DFT results

Task: estimate the GFN1-xTB (tight binding) result for Mo3ReS6Se2 (space group Cm, no. 8) ([100]–[010] shear strain: +1.5%).
Answer: mean density of states in a window of roughly ±0.4 eV centred on EF 0.237 states/eV per atom

Q: What does LDA give for β-GaS (space group P63/mmc) (+4.5% biaxial strain in the (0001) plane)?
A: The lowest zone-center optical phonon frequency (negative if imaginary) is 20.94 cm-1.

Q: What does PW91 give for InGaPAs (space group Pmm2, no. 25) ((100) in-plane biaxial strain of +1%)?
A: The average volume per atom is 25.4 Å³/atom.

Task: estimate the rev-vdW-DF2 result for AlB3P4 (space group Pmm2).
Answer: E_f 0.08 eV per atom

Task: estimate the PBEsol result for YRu3Al2 (space group P6/mmm, no. 191).
Answer: average volume per atom 16.6 Å³/atom

Q: What does PBEsol give for MgZr2O5 (space group Cmcm, no. 63) ((001) in-plane biaxial strain of -1.5%)?
A: The longest center-to-vertex distance in the Mg coordination polyhedron is 2.255 Å and the lattice strain Δd/d0 of the (001) planes is 1.143 %.

Q: What does HSE06@PBE give for hawleyite (CdS) (uniaxial strain ε = -2% along [001])?
A: The calculated band gap is 1.98 eV.
When unstrained CdS (zincblende, F-43m) is measured, the band gap is 2.53 eV.

Q: What does SevenNet-l3i5 (machine-learned potential) give for Sn2GeSi3N8 (space group Pm, no. 6) ((001) in-plane biaxial strain of +2.4%)?
A: The energy difference ΔE with respect to the unstrained lattice is 11.34 meV per atom and the average of the two in-plane principal stresses (tension taken as positive) is 5.768 GPa.

Task: estimate the LDA result for ZnSiN2 (space group R-3m) (+1.8% shear strain between [0001] and [11-20]).
Answer: energy difference ΔE with respect to the unstrained lattice 0.789 meV per atom and shearing stress 1.675 GPa

Q: What does r2SCAN+D3(BJ) give for In3GaSe3S (space group P3m1) (+1.5% biaxial strain in the (0001) plane, other dimensions held)?
A: The calculated smallest direct gap is 0.633 eV.

Task: estimate the r2SCAN result for SnPbGe2 (space group Pmn21, no. 31) ((001) in-plane biaxial strain of -2%).
Answer: average volume per atom 29.6 Å³/atom

Q: What does LDA give for GaN (external pressure of 10 GPa)?
A: The H − H(P63/mmc) is -228.1 meV per atom.

Task: estimate the PBEsol result for Fe2TeO6 (space group P42/mnm, no. 136) (AFM stacking of FM (100) layers).
Answer: density 5.851 g cm⁻³ and mean nearest-neighbour (NN) spacing 1.957 Å

Task: estimate the PBEsol result for SnSi4Ge5 (space group R3m, no. 160) (uniaxial strain ε = -1.6% along [0001]).
Answer: cell length a 4.004 Å, c lattice constant 48.31 Å, density 4.414 g cm⁻³, mean nearest-neighbour (NN) spacing 2.397 Å, shortest Sn–neighbor distance in the first coordination shell 2.533 Å and longest center-to-vertex distance in the Sn coordination polyhedron 2.609 Å

Task: estimate the r2SCAN result for KScHf2O6 (space group P4/mmm, no. 123).
Answer: calculated smallest direct gap 2.413 eV

Task: estimate the PET-OMat-S (machine-learned potential) result for SiGe (space group R-3m).
Answer: average volume per atom 21.9 Å³/atom